First-principles data

Crystal & System & Theory & Remark & Result \\
\hline
surface reaction MoOCl₄_ad → MoOCl₃_ad + Cl_ad on Si-terminated Mo₃Si(110) in the presence of 5.2 coadsorbed I per nm² & 1.35 nm² of surface per periodic cell & rev-vdW-DF2 & this method missed its lab check on clean surfaces' barriers; only an estimate, as no saddle converged & E_TS − E_IS, with the adsorbed reactant as initial state 0.54 eV \\
CH₃OH* → CH₂OH* + H* on Mo(110) precovered with 3.6 PF₃/nm² & 1.12 nm² of surface per periodic cell & r2SCAN+rVV10//rev-vdW-DF2 & the same calculation in rev-vdW-DF2 missed its lab check on clean surfaces' barriers & E_TS − E_IS, with the adsorbed reactant as initial state 0.84 eV; activation energy of the reverse reaction from the separately adsorbed products 1.30 eV; ΔE_a,app (covered − clean), with gas-phase reference states -0.22 eV \\
scission of Si₃H₈* into SiH₃SiH₂* and SiH₃* on Si-terminated TiSi₂ (111) in the C54 structure, precovered with 15.4 F atoms per nm² & 1.36 nm² of surface per periodic cell & optB88-vdW//rev-vdW-DF2 & the same calculation in rev-vdW-DF2 missed its lab check on clean surfaces' barriers; the surface itself rearranges; the layer rearranges into a lower form than its reference; an adsorbed state may be short-lived; it may split as it lands; the layer has a lower arrangement that the search missed; counts from the reactant's rearranged layer; the top may be too high, as its layer is in a higher form than the reactant's; may include a further rebuilding of the surface; only an estimate, as no saddle converged & E_TS − E_IS, with the adsorbed reactant as initial state 2.98 eV \\
reaction Ru(Me-amd)(CO)2* → Ru(CO)2* + Me-amd* on Al/Ru-terminated RuAl(110) & Me-amd: N,N'-dimethylacetamidinate & rev-vdW-DF2 & this method missed its lab check; only an estimate, as no saddle converged & E_TS − E_IS, with the adsorbed reactant as initial state 0.79 eV \\
the reaction Rh(C2H4)2(acac)* → Rh(C2H4)2* + acac* on Rh(111) precovered with 10.2 O per nm² & 1.57 nm² cell, acac: acetylacetonate & rev-vdW-DF2 & this method missed its lab check on clean surfaces' barriers; includes a transfer of charge that depends on the cell, and is probably overstated & E_TS − E_IS, with the adsorbed reactant as initial state 1.71 eV \\
elementary step H₂_ads → 2 H_ads at the Al-terminated NiAl(100) surface & - & r2SCAN+rVV10//rev-vdW-DF2 & the same calculation in rev-vdW-DF2 missed its lab check & E_TS − E_IS, with the adsorbed reactant as initial state 0.22 eV; transition-state energy referenced to the vapor-phase reactant 0.20 eV \\
reaction Sc(Me-amd)Cp2* → Sc(cyclo[CCHCHCHCH])(Me-amd)(Cp)* + H* on Al/Sc-terminated Al3Sc(111) precovered with 6.9 H per nm² & 2.03 nm² cell, Me-amd: N,N'-dimethylacetamidinate & r2SCAN+rVV10//rev-vdW-DF2 & the same calculation in rev-vdW-DF2 missed its lab check on clean surfaces' barriers; the surface itself rearranges; the search may have missed a lower arrangement of the layer & E_TS − E_IS, with the adsorbed reactant as initial state 1.36 eV; transition-state energy referenced to the vapor-phase reactant 0.43 eV \\
surface reaction SiH₂Cl₂_ad → SiHCl₂_ad + H_ad on Si-terminated WSi₂(112) (tetragonal phase) in the presence of 14.5 coadsorbed F per nm² & 1.24 nm² of surface per periodic cell & optB88-vdW//rev-vdW-DF2 & the same calculation in rev-vdW-DF2 missed its lab check on clean surfaces' barriers; the surface itself rearranges; the layer rearranges into a lower form than its reference; the layer has a lower arrangement that the search missed; counts from the reactant's rearranged layer; may include a further rebuilding of the surface & E_TS − E_IS, with the adsorbed reactant as initial state 1.49 eV \\
SiH₃Cl(ads) → SiH₂Cl(ads) + H(ads) on Si-terminated CoSi₂(111), iPr-dad-precovered at 0.7 nm⁻² & 1.49 nm² cell, iPr-dad: 1,4-diisopropyl-1,4-diazabutadiene & r2SCAN+rVV10//rev-vdW-DF2 & the same calculation in rev-vdW-DF2 missed its lab check on clean surfaces' barriers; the saddle is mainly another motion than the bond's breaking; DFT didn't follow the whole path & E_TS − E_IS, with the adsorbed reactant as initial state 0.23 eV; activation energy of the reverse reaction from the separately adsorbed products 1.65 eV; transition-state energy referenced to the vapor-phase reactant -0.16 eV \\
the reaction Ir(EtCp)(chd)* → Ir(chd)* + (EtCp)* on Ir(111) precovered with 3.7 NH per nm² & 1.61 nm² cell, chd: 1,3-cyclohexadiene & optB88-vdW//rev-vdW-DF2 & the same calculation in rev-vdW-DF2 missed its lab check on clean surfaces' barriers; the layer has a lower arrangement that the search missed; the search may have missed a lower arrangement of the layer; DFT didn't follow the whole path; the saddle is mainly another motion than the bond's breaking & E_TS − E_IS, with the adsorbed reactant as initial state 1.26 eV \\
reaction Cu(C2H4)* → Cu* + C2H4* on Al/Cu-terminated θ-CuAl2(101) & - & RPBE//rev-vdW-DF2 & - & E_TS − E_IS, with the adsorbed reactant as initial state 0.60 eV \\
reaction N2H4* → 2 NH2* on Ru(0001) precovered with 1.9 chd per nm² & 1.59 nm² cell, chd: 1,3-cyclohexadiene & optB88-vdW//rev-vdW-DF2 & the same calculation in rev-vdW-DF2 missed its lab check on clean surfaces' barriers & E_TS − E_IS, with the adsorbed reactant as initial state 0.21 eV; activation energy of the reverse reaction from the separately adsorbed products 2.16 eV \\